Simulation summary

Ga diffusion along the (10-11)[1-210] symmetric tilt grain boundary in hcp Ru was studied in r²SCAN (remark: this method missed its lab check), where its ΔE<sub>sub</sub> of Ga relative to the most stable Ga state there equals 0.00 eV and its energy of the Ga–vacancy pair on the Ru lattice sites above the Ga ground-state configuration there equals 1.86 eV. Within PBEsol, gallium diffusion in the Cu lattice (remark: the same calculation in r2SCAN missed its lab check) is found to have a ΔE<sub>sub</sub> of Ga relative to the most stable Ga state there of 0.00 eV and an energy of the Ga–vacancy pair on the Cu lattice sites above the Ga ground-state configuration there of 1.13 eV.